| crystal | symmetry | system | lab value | method | remark | result |
|---|---|---|---|---|---|---|
| HfZrCN | R3m | (10-11) surface, ending in half a plane of N over Hf | - | DFT-r2SCAN | - | workfunction 3.7 eV |
| Mg3CdTe4 | P-43m, no. 215 | (210) facet, top layer half a layer of Mg, then half a layer of Te, Mg (out of MgCd) and 2 Te, from the bulk band edges | - | DFT-HSE06 | - | electron affinity (EA) 3.8 eV |
| Mg3CdO4 | Pmn21 | (010) surface, ending in MgCdO over O, from the bulk band edges | - | DFT-HSE06 | - | electron affinity (EA) 3.0 eV |
| TaxMo1−xSi2 (x = 0.722) | P6222, no. 180 | random solid solution | - | DFT-r2SCAN | Its Ta was calculated without spin, though such an ion may have a moment. In our three tests the state with spin was the lower, so these values may be a wrong state's | ΔH_f -0.4 eV/atom |
| CaSb10O10S6 | C2/c, no. 15 | (10-1) facet, top layer Sb, then S, from the bulk band edges | - | DFT-HSE06 | - | electron affinity (EA) 2.9 eV |
| ErTmGeI2 | R3m | - | - | r2SCAN+rVV10 | 4f levels left out | theoretical minimum direct energy gap 0.78 eV; bandgap calculated with spin–orbit coupling (SOC) 0.23 eV; theoretical direct gap E_g,dir with spin-orbit coupling included 0.76 eV |
| C10H12FeN6O2PdS4 | P-1, no. 2 | (10-1) facet, top layer H, then CN (out of CHN), N, 2 H, half a layer of C, 2 C, half a layer of H, H, C, N, CH (out of CHN) and HS, from the bulk band edges | - | r2SCAN+rVV10 | - | electron affinity (EA) 5.1 eV |
| CuMnHfSe4 | Imma | (001) surface, ending in Mn2Se4 over Cu | - | DFT-r2SCAN | - | workfunction 5.6 eV |
| Ca2ZnSi3 | Fmmm, no. 69 | (111) facet, top layer 2 Si, then 2 Ca | - | DFT-r2SCAN | - | Si surface-atom displacement along the outward normal, referenced to the slab center -0.09 Å |
| gamma-Sn3N4 | - | C at the N position (CN) | - | r2SCAN with HSE06 band edges | - | emission FWHM at 300 K for hole capture in charge state -1 0.34 eV |
| C8H13CdCl2N5O4 | P-1 | self-trapped electron | - | r2SCAN+rVV10 | - | E_ST 0.48 eV; level position below the CBM 1.14 eV; structural distortion energy ΔE_dist 0.66 eV |
| SmScHgTl | F-43m, no. 216 | - | - | DFT-r2SCAN | 4f levels left out | Fermi-level DOS including spin-orbit effects 0.57 per eV per atom |
| Ag2Ga2SeS3 | C2, no. 5 | Se on the S site (SeS), 4c site at fractional coordinates (0.25, 0.23, 0.29), growth optimized for forming this defect | - | r2SCAN with HSE06 band edges | - | formation energy at the VBM for charge state 0 0.03 eV |
| SrFe(PO4)F2 | P21/c, no. 14 | (010) facet, top layer O, then Sr | - | r2SCAN+U | - | energy of occupied surface states above the valence band maximum 0.28 eV; directionally averaged tensile surface stress -0.2 N/m |
| MgCd3S4 | P-43m, no. 215 | vacancy on the S sublattice (VS), in the growth limit that most favours this defect | - | r2SCAN+rVV10 with HSE06 band edges | - | formation energy (E_F = E_g/2) 1.57 eV |
| Pd2Si0.238As0.762 | P-62m | random alloy | - | DFT-r2SCAN | - | volume 15 A^3/atom |
| Sc4GeAs2Se | P2/m, no. 10 | (001) facet, top layer half a layer of AsSe, then 2 Sc | - | DFT-r2SCAN | - | Se surface-atom displacement along the outward normal, referenced to the slab center -0.03 Å; As surface-atom displacement along the outward normal, referenced to the slab center -0.07 Å |
| AgP15 | P-1, no. 2 | Ge at the P position (GeP), 2i position, fractional coordinates 0.37, 0.55, 0.63 | - | r2SCAN+rVV10 with HSE06 band edges | - | ε(-/0) − E_v 0.68 eV; E_c − ε(-/0) 0.97 eV |
| SrLa2O4 | Fd-3m, no. 227 | O self-interstitial (O_i), in the growth limit that most favours this defect | - | r2SCAN with HSE06 band edges | - | formation energy at the VBM for charge state +1 0.34 eV; formation energy at the VBM for charge state 0 1.10 eV; formation energy at the VBM for charge state -1 3.75 eV; formation energy at the VBM for charge state -2 6.01 eV |
| AgC6F5 | Cmcm, no. 63 | (100) facet, top layer 2 F, then 2 C, from the bulk band edges | - | r2SCAN+rVV10 | - | electron affinity (EA) 3.5 eV |
| LiScO2 | I41/amd, no. 141 | Mg at the Sc position (MgSc) | - | r2SCAN with HSE06 band edges | further charges may be stable | ε(-/0) − E_v 0.91 eV; E_c − ε(-/0) 4.85 eV |
| Mg4ZnSe5 | R3m, no. 160 | vacancy on the Mg sublattice (VMg), site at 0 0 0.4, multiplicity 3, Wyckoff letter a | - | r2SCAN+rVV10 with HSE06 band edges | - | luminescence band width at 300 K for capture of an electron by the defect with charge -1 0.42 eV |
| NaCl-type SrO | - | (210) facet, top layer SrO, then SrO, from the bulk band edges | SrO (Fm-3m): electron affinity = 1 eV | DFT-HSE06 | - | electron affinity (EA) -0.2 eV |
| NiIr2F9 | P321 | (10-10) surface, ending in half a plane of NiF over F | - | DFT-r2SCAN | - | workfunction 7.4 eV |